With r²SCAN+rVV10, we obtain for C22H24S2 (space group P-1) (at 3 GPa) (remark: doubtful) a direction-averaged hole mass mh (harmonic mean) of 1.688 m_0.

Calculations on MgC4O4 (space group I41/amd) with r2SCAN yield a direction-averaged hole mass mh (harmonic mean) of 3.150 m_0.

With LAK, we obtain for Al4ZrGeO10 (space group Amm2) (remark: doubtful) a direction-averaged hole mass mh (harmonic mean) of 1.405 m_0.

With PBEsol, we obtain for Ag4HgGe2S7 (space group Cc) (remark: doubtful) a direction-averaged hole mass mh (harmonic mean) of 0.290 m_0.

With r2SCAN, we obtain for SrMnSO6 (space group P312) a direction-averaged hole mass mh (harmonic mean) of 2.262 m_0, a shear modulus (VRH average) of 65.63 GPa, a Young's modulus (Voigt–Reuss–Hill average) of 168.9 GPa, a C11 of 293.0 GPa, a C12 of 117.4 GPa and a C13 of 64.30 GPa.

Calculations on β-acetonitrile (C2H3N) (at 2 GPa) with rVV10 yield a direction-averaged hole mass mh (harmonic mean) of 1.470 m_0.

With TPSS, we obtain for Ca2ScBiO6 (space group R-3) a direction-averaged hole mass mh (harmonic mean) of 1.451 m_0.

Calculations on Na2ZnSiSe4 (space group I-4) (at 2 GPa) with TASK yield a direction-averaged hole mass mh (harmonic mean) of 0.697 m_0.

With rVV10, we obtain for C18H10Cl2O2S2 (space group P-1) (at 3 GPa) (remark: doubtful) a direction-averaged hole mass mh (harmonic mean) of 3.012 m_0.

Calculations on LiYI4 (space group P-1) with r²SCAN+D3(BJ) yield a direction-averaged hole mass mh (harmonic mean) of 0.926 m_0 and a total-energy difference E − E(ordered P2/m) of -4.242 meV atom⁻¹.

With mTASK, we obtain for monoclinic benzene (C6H6) (space group P21/c) (+1.5% biaxial strain in the (001) plane) (remark: doubtful) a direction-averaged hole mass mh (harmonic mean) of 3.546 m_0.

With LDA, we obtain for Mg2GeO4 (space group C2/m) (on the lattice of Mg2SnO4) (remark: doubtful: a control may not isolate what it is meant to, or may not be quite as described) a direction-averaged hole mass mh (harmonic mean) of 2.598 m_0.

With r²SCAN+D3(BJ), we obtain for C8H8OS2 (space group P-1) a direction-averaged hole mass mh (harmonic mean) of 4.538 m_0.

With r2SCAN, we obtain for TlIF6 (space group R-3m) a direction-averaged hole mass mh (harmonic mean) of 4.046 m_0 and a median optical excitation energy of 8.256 eV.

Calculations on Ca2MnSbO6 (space group C2/m) (+2.4% shear strain between [001] and [010]) with HSE06 (remark: not the ground state) yield a direction-averaged hole mass mh (harmonic mean) of 1.116 m_0, a largest local spin magnetic moment μ_spin of 3.468 μB, an energy difference ΔE with respect to the unstrained lattice of 1.880 meV atom⁻¹ and a shear stress component of 2.125 GPa.

With r²SCAN-L, we obtain for MgLi2PbS4 (space group I-42m) (remark: doubtful) a direction-averaged hole mass mh (harmonic mean) of 0.708 m_0.

Calculations on CuAu-ordered Ga2PAs (space group P-4m2) with PBEsol yield a direction-averaged hole mass mh (harmonic mean) of 0.143 m_0.

Calculations on Na4MgSi2Se6 (space group C2) (-3% uniaxial strain along [100]) with r2SCAN (remark: doubtful) yield a direction-averaged hole mass mh (harmonic mean) of 1.341 m_0.

Calculations on Ce2HfO6 (space group P-3m1) (-3% uniaxial strain along [0001], other dimensions held) with PBEsol yield a direction-averaged hole mass mh (harmonic mean) of 1.684 m_0, an energy difference ΔE with respect to the unstrained lattice of 11.42 meV atom⁻¹ and a uniaxial stress σ (positive in tension) of -9.878 GPa.

Calculations on Sr2BiSbO6 (space group R-3) (at 8 GPa) with r2SCAN yield a direction-averaged hole mass mh (harmonic mean) of 1.029 m_0.

Calculations on HgMg3Se3Te (space group P3m1) with PBEsol yield a direction-averaged hole mass mh (harmonic mean) of 0.209 m_0, a shear modulus (VRH average) of 13.31 GPa, a Young's modulus (Voigt–Reuss–Hill average) of 36.29 GPa, a C11 of 65.81 GPa and a C12 of 38.98 GPa.

Calculations on LiAgIn2Se4 (space group I-4) (+2% biaxial strain in the (100) plane, other dimensions held) with r2SCAN yield a direction-averaged hole mass mh (harmonic mean) of 0.395 m_0, an energy difference ΔE with respect to the unstrained lattice of 5.756 meV atom⁻¹ and an average of the two in-plane principal stresses (tension taken as positive) of 1.619 GPa.

Calculations on LiCuIn2Se2S2 (space group C2) with r2SCAN yield a direction-averaged hole mass mh (harmonic mean) of 0.458 m_0.

With r2SCAN, we obtain for 8H-SiC (-0.8% biaxial strain in the (11-20) plane) a direction-averaged hole mass mh (harmonic mean) of 0.637 m_0, an energy difference ΔE with respect to the unstrained lattice of 2.455 meV atom⁻¹ and an average of the two in-plane principal stresses (tension taken as positive) of -4.708 GPa. Measurements on unstrained SiC (4H, P63mc) find a hole mass of 1 m_e (300 K).

Calculations on SnGe5SeTe5 (space group Cm) with r2SCAN (remark: doubtful) yield a direction-averaged hole mass mh (harmonic mean) of 0.242 m_0.

With PBEsol, we obtain for NaCuCdS2 (space group P3m1) (at 3 GPa) (remark: doubtful: the gap is so narrow that the bands may be inverted) a direction-averaged hole mass mh (harmonic mean) of 0.232 m_0.

With vdW-DF, we obtain for LuHBrI (space group P3m1) a direction-averaged hole mass mh (harmonic mean) of 2.586 m_0.

With PBEsol, we obtain for K2AgCuTe2 (space group P-6m2) a direction-averaged hole mass mh (harmonic mean) of 0.131 m_0, a shear modulus (VRH average) of 17.47 GPa, a Young's modulus (Voigt–Reuss–Hill average) of 43.85 GPa, a C11 of 84.64 GPa and a C12 of 37.98 GPa.

Calculations on Cs2PdS2 (space group Immm) (on the lattice of Cs2PdSe2) with LAK (remark: doubtful) yield a direction-averaged hole mass mh (harmonic mean) of 1.631 m_0.

Calculations on C2H6Ca (space group P21/c) with rVV10 (remark: doubtful) yield a direction-averaged hole mass mh (harmonic mean) of 1.647 m_0.

Calculations on ScAl4N5 (space group Imm2) with N12 (remark: doubtful) yield a direction-averaged hole mass mh (harmonic mean) of 1.536 m_0.

With r2SCAN, we obtain for V2MoO8 (space group Cmm2) (remark: doubtful) a direction-averaged hole mass mh (harmonic mean) of 1.941 m_0.